| compound | system | functional | remark | N↑ − N↓ in the atom's Voronoi cell [electrons] |
|---|---|---|---|---|
| ferroelectric orthorhombic HfO<sub>2</sub> | Sc–Ta defect pair (ScHf–TaHf), charge +1, spin 1/2, about C1 symmetry, nucleus: Ta with 7 O at 1.89 to 2.21 Å, part of the defect, 3.48 Å from the atom with the most spin | r2SCAN on HSE06 geometries | the electron may be partly the host's own | -0.001 |
| A-La<sub>2</sub>O<sub>3</sub> | Zr–H defect pair (Zr<sub>La</sub>–H<sub>i</sub>), charge +1, spin 1/2, about C1 symmetry, nucleus: Zr with 5 O at 2.05 to 2.22 Å and 1 H at 2.42 Å, part of the defect, 2.42 Å from the atom with the most spin | r2SCAN on HSE06 geometries | this charge is never the stable one | 0.279 |